Crystal & Symmetry & Functional & Result \\
\hline
CaNiIn₂ & Cmcm, orthorhombic & DFT (r2SCAN) & planar-surface αs 41 %; plasmonic quality factor −ε1/ε2 at 633 nm 0.00; 633 nm reflectivity 49 % \\
HfTa₈ & I4/mmm, tetragonal & DFT (r2SCAN) & planar-surface αs 32 %; plasmonic quality factor −ε1/ε2 at 633 nm 0.78; 633 nm reflectivity 59 %; visible light transmittance of a 10 nm thick film 46 % \\
ThSbTe & P4/nmm, tetragonal & r2SCAN+D4 & planar-surface αs 55 %; polarization contrast in reflectance at 1064 nm 33 points \\
MgAu₂ & Cmcm, orthorhombic & DFT (r2SCAN) & planar-surface αs 22 %; plasmonic quality factor −ε1/ε2 at 633 nm 1.49; 633 nm reflectivity 79 %; visible light transmission (VLT) at 10 nm film thickness 33 % \\
SrRe₂P₂ & I4/mmm, tetragonal & DFT (r2SCAN) & planar-surface αs 46 %; plasmonic quality factor −ε1/ε2 at 532 nm 0.31; 532 nm reflectivity 48 %; visible light transmission (VLT) at 10 nm film thickness 39 % \\
YPtSi & Pnma, orthorhombic & DFT (r2SCAN) & planar-surface αs 49 %; plasmonic quality factor −ε1/ε2 at 633 nm 0.00; 633 nm reflectivity 44 %; visible light transmission (VLT) at 10 nm film thickness 35 % \\
YNi₂Zn & Fm-3m, cubic & DFT (r2SCAN) & planar-surface αs 33 %; plasmonic quality factor −ε1/ε2 at 633 nm 0.31; 633 nm reflectivity 56 %; visible light transmission (VLT) at 10 nm film thickness 27 %; polarization contrast in reflectance at 633 nm 0 points; mean interband contribution to Im ε between 800 and 2500 nm 19.7 \\
CaCd2Ge2 & I4/mmm & DFT (r2SCAN) & planar-surface αs 47 %; plasmonic quality factor −ε1/ε2 at 633 nm 0.00; 633 nm reflectivity 49 %; visible light transmission (VLT) at 10 nm film thickness 25 %; polarization contrast in reflectance at 633 nm 28 points \\
Mg₆HfAlB₄ & P-6m2, hexagonal & DFT (r2SCAN) & planar-surface αs 20 %; plasmonic quality factor −ε1/ε2 at 532 nm 1.41; 532 nm reflectivity 76 %; visible light transmission (VLT) at 10 nm film thickness 28 % \\
B2 YCd & Pm-3m, cubic & DFT (r2SCAN) & planar-surface αs 48 %; plasmonic quality factor −ε1/ε2 at 555 nm 0.00; 555 nm reflectivity 48 %; visible light transmission (VLT) at 10 nm film thickness 29 %; polarization contrast in reflectance at 555 nm 0 points; ratio of the second-largest to the largest principal plasma energy 1 \\
Ca₂AlSi₃ & Fmmm, orthorhombic & DFT (r2SCAN) & planar-surface αs 46 %; plasmonic quality factor −ε1/ε2 at 250 nm 0.55; 250 nm reflectivity 55 %; visible light transmission (VLT) at 10 nm film thickness 60 % \\
Pd₅AgP & P4/mmm, tetragonal & DFT (r2SCAN) & planar-surface αs 38 %; plasmonic quality factor −ε1/ε2 at 633 nm 0.28; 633 nm reflectivity 57 %; visible light transmission (VLT) at 10 nm film thickness 27 %; polarization contrast in reflectance at 633 nm 10 points; mean interband contribution to Im ε between 800 and 2500 nm 34.9 \\